## CsErCdTe3 [Cmcm, no. 63]
DD-r2SCANH results
remark: 4f levels left out
calculated band gap: 2.49 eV

## AuSi(100) surface [Cmcm, no. 63]
r2SCAN results
surface energy: 0.73 J/m2

## Tl2LaAg2Te4 [C2/m, no. 12]
r2SCAN+rVV10 results
energy of formation: -0.67 eV/atom

## Ta2Se(001) surface [P4/nmm, no. 129]
r2SCAN+rVV10 results
work function: 3.75 eV

## CaFe2O4-type NaTi2O4
r2SCAN results
shear modulus: 88 GPa
Young's modulus: 222 GPa

## Cs2KSbBr6 [Fm-3m]
HSE06 results
calculated least direct gap: 3.59 eV
calculated band gap with spin-orbit coupling: 3.47 eV

## Bi3Nb12ReO36(100) surface [P1, no. 1]
r2SCAN results
remark: may be polar
surface energy: 0.73 J/m2

## Y5Sb3(10-12) surface [P63/mcm, no. 193]
r2SCAN results
work function: 3.26 eV